Calculated properties

We ran r²SCAN+rVV10 on Co4Sb9As3 [#146] and found that its shear modulus of elasticity is 72 GPa and its elastic modulus (E) is 174 GPa. When LiNi6O7 (lithium nickel oxide) [#12] is calculated with r2SCAN, the shear modulus of elasticity is 96 GPa and the elastic modulus (E) is 248 GPa. When brannerite-type cadmium metavanadate is calculated with r²SCAN+D4, the shear modulus of elasticity is 48 GPa and the elastic modulus (E) is 124 GPa. When intermetallic CuSn2Bi3 [#44] is calculated with r²SCAN+rVV10, the shear modulus of elasticity is 15 GPa and the elastic modulus (E) is 40 GPa. We ran r²SCAN+rVV10 on MgGe2As2Se2 [#166] and found that its shear modulus of elasticity is 25 GPa and its elastic modulus (E) is 61 GPa. When U2V2C3 (uranium vanadium carbide) [#12] is calculated with r2SCAN, the shear modulus of elasticity is 132 GPa and the elastic modulus (E) is 319 GPa. When Ag3AuGa4Te8 (silver gold gallium telluride) [#7] is calculated with r²SCAN+rVV10, the shear modulus of elasticity is 18 GPa and the elastic modulus (E) is 49 GPa. When Ir4Bi3Sb2S3 [#146] is calculated with r²SCAN+rVV10, the shear modulus of elasticity is 66 GPa and the elastic modulus (E) is 171 GPa. When Ru3RhSi4 (ruthenium rhodium silicide) [#229] is calculated with r2SCAN, the shear modulus of elasticity is 103 GPa and the elastic modulus (E) is 273 GPa. When Zr4InC3 (zirconium indium carbide) [#194] is calculated with PBEsol, the shear modulus of elasticity is 114 GPa and the elastic modulus (E) is 278 GPa. When Ba2Sc2SnS6 (barium scandium tin sulfide) [#2] is calculated with r2SCAN, the shear modulus of elasticity is 24 GPa and the elastic modulus (E) is 61 GPa. We ran r2SCAN on CaCo2O4 [P21/m] and found that its shear modulus of elasticity is 77 GPa and its elastic modulus (E) is 200 GPa. We ran r2SCAN on ScOs2B (scandium osmium boride) [#63] and found that its shear modulus of elasticity is 137 GPa and its elastic modulus (E) is 346 GPa. We ran r2SCAN on HfTi4B4C3 [P-3m1] and found that its shear modulus of elasticity is 223 GPa and its elastic modulus (E) is 517 GPa. When orthorhombic perovskite CaVO3 is calculated with r²SCAN+U, the shear modulus of elasticity is 100 GPa and the elastic modulus (E) is 255 GPa. We ran r2SCAN on Li2NiCuH6 (lithium nickel copper hydride) [#225] and found that its shear modulus of elasticity is 50 GPa and its elastic modulus (E) is 124 GPa. When La3NdNi2Ti2O12 [#2] is calculated with r²SCAN+U, the shear modulus of elasticity is 80 GPa and the elastic modulus (E) is 207 GPa. When thulium disulfide [#129] is calculated with r²SCAN+rVV10, the shear modulus of elasticity is 52 GPa and the elastic modulus (E) is 135 GPa. We ran r2SCAN on tetrapalladium sulfide [#114] and found that its shear modulus of elasticity is 39 GPa and its elastic modulus (E) is 108 GPa. When SrAl2O(BO3)2 [#149] is calculated with r2SCAN, the shear modulus of elasticity is 22 GPa and the elastic modulus (E) is 63 GPa. When As2SO8 [#9] is calculated with r²SCAN+rVV10, the shear modulus of elasticity is 93 GPa and the elastic modulus (E) is 220 GPa. When GaP [R3m] is calculated with r2SCAN, the shear modulus of elasticity is 57 GPa and the elastic modulus (E) is 141 GPa. As measured, GaP (F-43m) has a Young's modulus of 140 GPa. As measured, GaP (zincblende, F-43m) has a shear modulus of 58 GPa (isotropic polycrystal average). We ran r²SCAN+D4 on Ge11S14 [#38] and found that its shear modulus of elasticity is 15 GPa and its elastic modulus (E) is 38 GPa. When Li2AlNbO4 (lithium aluminum niobium oxide) [#194] is calculated with r2SCAN, the shear modulus of elasticity is 111 GPa and the elastic modulus (E) is 271 GPa. We ran r²SCAN+rVV10 on K3Tc4O12 (potassium technetium oxide) [#123] and found that its shear modulus of elasticity is 127 GPa and its elastic modulus (E) is 319 GPa. When Sr2Se7O16 [#1] is calculated with PBEsol, the shear modulus of elasticity is 10 GPa and the elastic modulus (E) is 23 GPa. When Ti4Sn5O18 (titanium tin oxide) [#150] is calculated with r2SCAN, the shear modulus of elasticity is 96 GPa and the elastic modulus (E) is 249 GPa. We ran r2SCAN on SmIn2Ga3O9 (samarium indium gallium oxide) [#185] and found that its shear modulus of elasticity is 75 GPa and its elastic modulus (E) is 197 GPa. When BiTaSe2 (bismuth tantalum selenide) [#187] is calculated with r²SCAN+rVV10, the shear modulus of elasticity is 20 GPa and the elastic modulus (E) is 56 GPa. When CaNd3Te4 (calcium neodymium telluride) [#139] is calculated with r2SCAN, the shear modulus of elasticity is 27 GPa and the elastic modulus (E) is 70 GPa. We ran r²SCAN+rVV10 on K3(O2)Br [#123] and found that its shear modulus of elasticity is 14 GPa and its elastic modulus (E) is 36 GPa. When Gd2YH3O3 [#44] is calculated with r2SCAN, the shear modulus of elasticity is 76 GPa and the elastic modulus (E) is 191 GPa.